Computed values

hybrid DFT (HSE06) predicts that BaNb2O8Sn (C2/m) has a computed band gap of 5.81 eV.
hybrid DFT (HSE06) gives Mn3O8Te (C2/m) a computed band gap of 2.17 eV.
r2SCAN+rVV10 predicts that Fr8AmO6 (R-3) has a computed band gap of 0.00 eV.
hybrid DFT (HSE06) predicts that AlBaIrO6 (P312) has a computed band gap of 1.27 eV.
hybrid DFT (HSE06) gives Cs3Er2HoS6 (C2/m) (remark: 4f levels left out) a computed band gap of 3.00 eV.
DFT (r2SCAN) gives CsN4Na3O12 (R32) a computed band gap of 3.31 eV.
DFT (r2SCAN) predicts that CuGaSr (P-62m) has a computed band gap of 0.00 eV.
hybrid DFT (HSE06) gives Cr2MnSe6Ti (R3) a computed band gap of 0.54 eV.
DFT (r2SCAN) gives BBa2ClN2 (R-3m) a computed band gap of 2.64 eV.
DFT (r2SCAN) predicts that CoGeLa4 (C2/c) has a computed band gap of 0.00 eV.
hybrid DFT (HSE06) predicts that CdCs2O4Th (P2/m) has a computed band gap of 3.61 eV.
r2SCAN+U+rVV10 gives Br4CsFe (Pnma) a computed band gap of 2.21 eV.
hybrid DFT (HSE06) gives C6H4AgNO2 (P21/c) a computed band gap of 3.40 eV.
hybrid DFT (HSE06) gives F3Y (P-3c1) a computed band gap of 10.02 eV.
hybrid DFT (HSE06) gives CaNRh (P4/mmm) a computed band gap of 0.00 eV.
hybrid DFT (HSE06) predicts that Cr2NiSe4 (C2/m) has a computed band gap of 0.99 eV.
hybrid DFT (HSE06) gives Br2F12Pb7 (P-6) a computed band gap of 5.20 eV.
hybrid DFT (HSE06) predicts that CaLa2O6Pd (P21/c) has a computed band gap of 3.63 eV.
hybrid DFT (HSE06) gives KNiBr3 (Pnma) a computed band gap of 3.43 eV.
DFT (r2SCAN) gives BiMgO6Ru (P-31c) a computed band gap of 0.57 eV.
hybrid DFT (HSE06) predicts that AgCuF6Mn (P42nm) has a computed band gap of 1.11 eV.
hybrid DFT (HSE06) predicts that Ba2MnO4 (Pnma) has a computed band gap of 2.37 eV.
DFT (r2SCAN) gives Au3BiCa2 (P6/mmm) a computed band gap of 0.00 eV.
hybrid DFT (HSE06) gives Mn(NO3)2 (Pa-3) a computed band gap of 4.43 eV.
hybrid DFT (HSE06) gives F5SrTl (C2/c) a computed band gap of 5.15 eV.
hybrid DFT (HSE06) gives Ra4CaS5 (R-3m) a computed band gap of 3.17 eV.
DFT (r2SCAN) gives GeIr2Mg (P4/mmm) a computed band gap of 0.00 eV.
DFT (r2SCAN) predicts that P2ScTi (R-3m) has a computed band gap of 0.00 eV.
hybrid DFT (HSE06) gives GdBiOSe2 (P4/nmm) a computed band gap of 1.00 eV.
hybrid DFT (HSE06) gives tetragonal O4TaY (I41/a) a computed band gap of 6.09 eV. Measurements on O4TaY (phase not stated) find an optical gap of 5.0 eV (luminescence excitation spectrum).
hybrid DFT (HSE06) predicts that Br5Pu2 (P21/m) has a computed band gap of 0.11 eV.
DFT (r2SCAN) predicts that TaCuAl (Amm2) has a computed band gap of 0.00 eV.